PET-OMAD-S (machine-learned potential) predicts that Sc$_4$PSe$_3$ in Pm$\bar{3}$m, No. 221 (+2% biaxial strain in the (111) plane) has an energy difference ΔE with respect to the unstrained lattice of 6.395 meV atom⁻¹ and an avg. in-plane stress (+ = tension) of 2.786 GPa.

DFT (r2SCAN) predicts that ScZrTaO6 in P42nm (-2.4% biaxial strain in the (001) plane) (remark: doubtful: two programs disagree under PBEsol) has an energy difference ΔE with respect to the unstrained lattice of 16.52 meV atom⁻¹.

DFT (LDA) gives zinc-blende cadmium selenide (+1.5% uniaxial strain along [110]) an energy difference ΔE with respect to the unstrained lattice of 0.906 meV atom⁻¹ and a σ$_{uniaxial}$ (tensile > 0) of 0.699 GPa.

DFT (LDA) predicts that CsRb$_2$NbSe$_3$Te in Cm, No. 8 (+3% uniaxial strain along [010], other dimensions held) has an energy difference ΔE with respect to the unstrained lattice of 2.802 meV atom⁻¹ and a σ$_{uniaxial}$ (tensile > 0) of 0.799 GPa.

DFT (r2SCAN) gives In$_3$Al$_3$NP$_5$ in P3m1, No. 156 (+1.5% uniaxial strain along [1-100]) an energy difference ΔE with respect to the unstrained lattice of 1.639 meV atom⁻¹ and a σ$_{uniaxial}$ (tensile > 0) of 1.693 GPa.

DFT (r2SCAN) predicts that SnHfSiGeO$_7$ in P1, No. 1 (-3.6% uniaxial strain along [001]) has an energy difference ΔE with respect to the unstrained lattice of 5.382 meV atom⁻¹ and a σ$_{uniaxial}$ (tensile > 0) of -3.611 GPa.

BLYP predicts that scandium dioxide (ScO$_2$) in C2/m, No. 12 (-1.5% uniaxial strain along [100]) has an energy difference ΔE with respect to the unstrained lattice of 1.602 meV atom⁻¹ and a σ$_{uniaxial}$ (tensile > 0) of -3.046 GPa.

DFT (r2SCAN) predicts that B$_7$NP$_6$ in I$\bar{4}$m2, No. 119 (-1.2% uniaxial strain along [001]) has an energy difference ΔE with respect to the unstrained lattice of 1.805 meV atom⁻¹ and a σ$_{uniaxial}$ (tensile > 0) of -4.287 GPa.

DFT-PBEsol gives Al$_2$BAs$_3$ in I$\bar{4}$m2, No. 119 (-0.75% biaxial strain in the (001) plane) an energy difference ΔE with respect to the unstrained lattice of 1.010 meV atom⁻¹ and an avg. in-plane stress (+ = tension) of -1.099 GPa.

DFT (r2SCAN) gives NbRhGe in F$\bar{4}$3m, No. 216 (+0.5% uniaxial strain along [110]) an energy difference ΔE with respect to the unstrained lattice of 0.266 meV atom⁻¹ and a σ$_{uniaxial}$ (tensile > 0) of 1.072 GPa.

GFN1-xTB (tight binding) predicts that beta-gallium oxide in C2/m, No. 12 (+1.5% biaxial strain in the (010) plane) has an energy difference ΔE with respect to the unstrained lattice of 3.719 meV atom⁻¹ and an avg. in-plane stress (+ = tension) of 3.469 GPa.

DFT (r2SCAN) gives Cs$_5$F$_4$Cl in C2/m, No. 12 (+3.38% shear strain between [100] and [010]) an energy difference ΔE with respect to the unstrained lattice of 1.556 meV atom⁻¹ and a σ$_{shear}$ of 0.493 GPa.

r²SCAN0 gives In$_2$Ga$_3$As$_2$Sb$_3$ in R3m, No. 160 (-0.5% biaxial strain in the (10-10) plane) an energy difference ΔE with respect to the unstrained lattice of 0.589 meV atom⁻¹ and an avg. in-plane stress (+ = tension) of -0.690 GPa.

DFT (r2SCAN) predicts that Mg$_3$ZnO$_4$ in P3m1, No. 156 (+2% uniaxial strain along [0001]) has an energy difference ΔE with respect to the unstrained lattice of 2.544 meV atom⁻¹ and a σ$_{uniaxial}$ (tensile > 0) of 3.667 GPa.

DFT (r2SCAN) predicts that AgCu$_2$PS$_4$ in Pmn2$_1$, No. 31 (+1.6% biaxial strain in the (001) plane) has an energy difference ΔE with respect to the unstrained lattice of 3.969 meV atom⁻¹ and an avg. in-plane stress (+ = tension) of 2.114 GPa.

LDA+U predicts that ecandrewsite (zinc metatitanate) (-1.2% biaxial strain in the (0001) plane) has an energy difference ΔE with respect to the unstrained lattice of 3.959 meV atom⁻¹ and an avg. in-plane stress (+ = tension) of -5.257 GPa.

vdW-DF3-opt1 gives BeTe in F-43m (+1.2% biaxial strain in the (110) plane) an energy difference ΔE with respect to the unstrained lattice of 2.420 meV atom⁻¹ and an avg. in-plane stress (+ = tension) of 1.585 GPa.

DFT (r2SCAN) predicts that Sr2Sb2O7 in Imma (-1.6% biaxial strain in the (001) plane) has an energy difference ΔE with respect to the unstrained lattice of 7.255 meV atom⁻¹ and an avg. in-plane stress (+ = tension) of -5.453 GPa.

r²SCAN+D4 gives MgHg4STe4 in I-4m2 (+0.75% biaxial strain in the (001) plane) an energy difference ΔE with respect to the unstrained lattice of 0.425 meV atom⁻¹ and an avg. in-plane stress (+ = tension) of 0.276 GPa.

SCAN gives GaAlN2 in R3m (+2% biaxial strain in the (0001) plane, other dimensions held) an energy difference ΔE with respect to the unstrained lattice of 13.54 meV atom⁻¹ and an avg. in-plane stress (+ = tension) of 9.592 GPa.

rVV10 predicts that palladium diselenide (PdSe$_2$) in P2$_1$/c, No. 14 (-1% biaxial strain in the (001) plane) has an energy difference ΔE with respect to the unstrained lattice of 0.593 meV atom⁻¹ and an avg. in-plane stress (+ = tension) of -0.365 GPa.

GFN1-xTB (tight binding) gives SnSi2 in I-4m2 (-1% biaxial strain in the (001) plane) an energy difference ΔE with respect to the unstrained lattice of 1.470 meV atom⁻¹ and an avg. in-plane stress (+ = tension) of -0.950 GPa.

DFT (LDA) gives LiIrTe$_2$ in P$\bar{3}$m1, No. 164 (+6.75% shear strain between [11-20] and [1-100]) an energy difference ΔE with respect to the unstrained lattice of 14.33 meV atom⁻¹ and a σ$_{shear}$ of 3.203 GPa.

DFT-PBEsol predicts that In3Al2P4Sb in Imm2 (+0.8% uniaxial strain along [100]) has an energy difference ΔE with respect to the unstrained lattice of 0.449 meV atom⁻¹ and a σ$_{uniaxial}$ (tensile > 0) of 0.721 GPa.

DFT (r2SCAN) gives Cs$_3$TaS$_2$Se$_2$ in Fmm2, No. 42 (+1% biaxial strain in the (001) plane) an energy difference ΔE with respect to the unstrained lattice of 0.877 meV atom⁻¹ and an avg. in-plane stress (+ = tension) of 0.349 GPa.

DFT (LDA) gives cesium silver bismuth chloride double perovskite in Fm$\bar{3}$m, No. 225 (-1.6% biaxial strain in the (001) plane) an energy difference ΔE with respect to the unstrained lattice of 4.520 meV atom⁻¹ and an avg. in-plane stress (+ = tension) of -1.362 GPa.

DFT (r2SCAN) gives InGa$_3$Sb$_3$As in Pmm2, No. 25 (+0.75% uniaxial strain along [100]) an energy difference ΔE with respect to the unstrained lattice of 0.416 meV atom⁻¹ and a σ$_{uniaxial}$ (tensile > 0) of 0.612 GPa.

DFT-PBEsol predicts that Pb$_6$S$_3$SeTe$_2$ in C2/m, No. 12 (+3.6% shear strain between [010] and [100]) has an energy difference ΔE with respect to the unstrained lattice of 6.262 meV atom⁻¹ and a σ$_{shear}$ of 1.952 GPa.

DFT-PBEsol predicts that InAlSb2 in P3m1 (-0.75% biaxial strain in the (0001) plane) has an energy difference ΔE with respect to the unstrained lattice of 1.176 meV atom⁻¹ and an avg. in-plane stress (+ = tension) of -0.800 GPa.

DFT-PBEsol predicts that PbCd2ZnSe4 in Pm (-2.4% biaxial strain in the (001) plane) has an energy difference ΔE with respect to the unstrained lattice of 5.783 meV atom⁻¹ and an avg. in-plane stress (+ = tension) of -1.466 GPa.

DFT-PBEsol predicts that In2Ga3As4Sb in R3m (+2% biaxial strain in the (0001) plane) has an energy difference ΔE with respect to the unstrained lattice of 7.381 meV atom⁻¹ and an avg. in-plane stress (+ = tension) of 2.200 GPa.

SevenNet-l3i5 (machine-learned potential) gives Nb5Mo3 in P4/mmm (+2% biaxial strain in the (100) plane) an energy difference ΔE with respect to the unstrained lattice of 8.767 meV atom⁻¹ and an avg. in-plane stress (+ = tension) of 3.931 GPa.